gaseous VO(OH)3, name: trihydroxooxovanadium by G0W0@ωB97X-D3(BJ)//ωB97X-D3(BJ) (remark: not checked against measurements) => ionization energy of occupied level 1, counted from the highest, degenerate levels grouped 11.6 eV, ionization energy of occupied level 2, counted from the highest, degenerate levels grouped 12.3 eV, ionization energy of occupied level 3, counted from the highest, degenerate levels grouped 12.7 eV, ionization energy of occupied level 4, counted from the highest, degenerate levels grouped 13.1 eV, ionization energy of occupied level 5, counted from the highest, degenerate levels grouped 13.8 eV, ionization energy of occupied level 6, counted from the highest, degenerate levels grouped 14.2 eV
gaseous YCl2(NHMe), name: dichloro(methylamido)yttrium by G0W0@ωB97X-D3(BJ)//ωB97X-D3(BJ) (remark: not checked against measurements) => ionization energy of occupied level 1, counted from the highest, degenerate levels grouped 9.3 eV, ionization energy of occupied level 2, counted from the highest, degenerate levels grouped 11.2 eV, ionization energy of occupied level 3, counted from the highest, degenerate levels grouped 11.4 eV, ionization energy of occupied level 4, counted from the highest, degenerate levels grouped 11.6 eV, ionization energy of occupied level 5, counted from the highest, degenerate levels grouped 11.8 eV, ionization energy of occupied level 6, counted from the highest, degenerate levels grouped 12.1 eV
gaseous ScEt3, name: triethylscandium by G0W0@ωB97X-D3(BJ)//ωB97X-D3(BJ) (remark: not checked against measurements) => ionization energy of occupied level 1, counted from the highest, degenerate levels grouped 8.0 eV, ionization energy of occupied level 2, counted from the highest, degenerate levels grouped 8.6 eV, ionization energy of occupied level 3, counted from the highest, degenerate levels grouped 12.3 eV, ionization energy of occupied level 4, counted from the highest, degenerate levels grouped 12.8 eV, ionization energy of occupied level 5, counted from the highest, degenerate levels grouped 13.0 eV, ionization energy of occupied level 6, counted from the highest, degenerate levels grouped 14.6 eV
gaseous MeNO2, name: nitromethane by G0W0@ωB97X-D3(BJ)//ωB97X-D3(BJ) => ionization energy of occupied level 1, counted from the highest, degenerate levels grouped 11.8 eV, ionization energy of occupied level 2, counted from the highest, degenerate levels grouped 12.0 eV, ionization energy of occupied level 3, counted from the highest, degenerate levels grouped 15.5 eV, ionization energy of occupied level 4, counted from the highest, degenerate levels grouped 16.2 eV, ionization energy of occupied level 5, counted from the highest, degenerate levels grouped 18.0 eV, ionization energy of occupied level 6, counted from the highest, degenerate levels grouped 18.5 eV
gaseous AsH2(NEtMe), name: (ethylmethylamino)arsine by G0W0@ωB97X-D3(BJ)//ωB97X-D3(BJ) => ionization energy of occupied level 1, counted from the highest, degenerate levels grouped 8.6 eV, ionization energy of occupied level 2, counted from the highest, degenerate levels grouped 9.8 eV, ionization energy of occupied level 3, counted from the highest, degenerate levels grouped 12.1 eV, ionization energy of occupied level 4, counted from the highest, degenerate levels grouped 12.5 eV, ionization energy of occupied level 5, counted from the highest, degenerate levels grouped 12.7 eV, ionization energy of occupied level 6, counted from the highest, degenerate levels grouped 13.3 eV
gaseous Ge(OEt)4, name: tetraethoxygermane by G0W0@ωB97X-D3(BJ)//ωB97X-D3(BJ) => ionization energy of occupied level 1, counted from the highest, degenerate levels grouped 10.4 eV, ionization energy of occupied level 2, counted from the highest, degenerate levels grouped 10.6 eV, ionization energy of occupied level 3, counted from the highest, degenerate levels grouped 11.3 eV, ionization energy of occupied level 4, counted from the highest, degenerate levels grouped 11.6 eV, ionization energy of occupied level 5, counted from the highest, degenerate levels grouped 12.0 eV, ionization energy of occupied level 6, counted from the highest, degenerate levels grouped 13.1 eV
gaseous ZrF4(NH3), name: amminetetrafluorozirconium by G0W0@ωB97X-D3(BJ)//ωB97X-D3(BJ) (remark: not checked against measurements) => ionization energy of occupied level 1, counted from the highest, degenerate levels grouped 13.3 eV, ionization energy of occupied level 2, counted from the highest, degenerate levels grouped 14.1 eV, ionization energy of occupied level 3, counted from the highest, degenerate levels grouped 14.5 eV, ionization energy of occupied level 4, counted from the highest, degenerate levels grouped 15.3 eV, ionization energy of occupied level 5, counted from the highest, degenerate levels grouped 15.7 eV, ionization energy of occupied level 6, counted from the highest, degenerate levels grouped 18.7 eV
gaseous phenol by G0W0@ωB97X-D3(BJ)//ωB97X-D3(BJ) => ionization energy of occupied level 1, counted from the highest, degenerate levels grouped 8.6 eV, ionization energy of occupied level 2, counted from the highest, degenerate levels grouped 9.4 eV, ionization energy of occupied level 3, counted from the highest, degenerate levels grouped 12.2 eV, ionization energy of occupied level 4, counted from the highest, degenerate levels grouped 12.9 eV, ionization energy of occupied level 5, counted from the highest, degenerate levels grouped 13.9 eV, ionization energy of occupied level 6, counted from the highest, degenerate levels grouped 14.2 eV
gaseous SnCl3I, name: trichloroiodotin by G0W0@ωB97X-D3(BJ)//ωB97X-D3(BJ) => ionization energy of occupied level 1, counted from the highest, degenerate levels grouped 10.8 eV
gaseous ScCl2Br, name: bromodichloroscandium by G0W0@ωB97X-D3(BJ)//ωB97X-D3(BJ) (remark: not checked against measurements) => ionization energy of occupied level 1, counted from the highest, degenerate levels grouped 11.2 eV, ionization energy of occupied level 2, counted from the highest, degenerate levels grouped 12.0 eV, ionization energy of occupied level 3, counted from the highest, degenerate levels grouped 12.2 eV, ionization energy of occupied level 4, counted from the highest, degenerate levels grouped 12.4 eV, ionization energy of occupied level 5, counted from the highest, degenerate levels grouped 12.9 eV, ionization energy of occupied level 6, counted from the highest, degenerate levels grouped 13.4 eV
gaseous NbF3Cl2, name: dichlorotrifluoroniobium by G0W0@ωB97X-D3(BJ)//ωB97X-D3(BJ) (remark: not checked against measurements) => ionization energy of occupied level 1, counted from the highest, degenerate levels grouped 12.8 eV, ionization energy of occupied level 2, counted from the highest, degenerate levels grouped 12.9 eV, ionization energy of occupied level 3, counted from the highest, degenerate levels grouped 12.9 eV, ionization energy of occupied level 4, counted from the highest, degenerate levels grouped 13.4 eV, ionization energy of occupied level 5, counted from the highest, degenerate levels grouped 14.1 eV, ionization energy of occupied level 6, counted from the highest, degenerate levels grouped 14.7 eV
gaseous SbMe2, name: dimethylantimony by G0W0@ωB97X-D3(BJ)//ωB97X-D3(BJ) (remark: not checked against measurements) => ionization energy of occupied level 1, counted from the highest, degenerate levels grouped 7.7 eV, ionization energy of occupied level 2, counted from the highest, degenerate levels grouped 9.1 eV, ionization energy of occupied level 3, counted from the highest, degenerate levels grouped 9.5 eV, ionization energy of occupied level 4, counted from the highest, degenerate levels grouped 10.7 eV, ionization energy of occupied level 5, counted from the highest, degenerate levels grouped 14.0 eV, ionization energy of occupied level 6, counted from the highest, degenerate levels grouped 14.5 eV